Pt2Al (Pnma), -1.2% biaxial strain in the (010) plane; PBEsol; mean atomic volume 14.3 Å^3/atom